Compound & Symmetry & System & Theory & Mean atomic volume [Å3/atom] \\
\hline
TaZr$_2$N$_3$ & I4/mmm, tetragonal & - & PET-MAD-S 1.6 (machine-learned potential) & 11.7 \\
RuPtGeSi & P21 & -2.25% biaxial strain in the (010) plane & MACE-MPA-0+D3(BJ) (machine-learned potential) & 13.7 \\